Computed values

r2SCAN ΔSCF predicts that a Ta atom (bonded to 1 O at 2.15 Å and 5 N at 2.17 to 2.26 Å; in the electrode's outer plane) in a stack of amorphous HfO2 between TaN(001) electrodes (remark: atoms' shifts narrowly missed their lab check; one small model of the interface) has a ΔBE (Ta 4f, Fermi-referenced solid minus vacuum-referenced TaF₅ gas) of -11.72 eV and a shift in Ta 4f binding energy from its average over the electrode's interior tantalum atoms of 0.04 eV.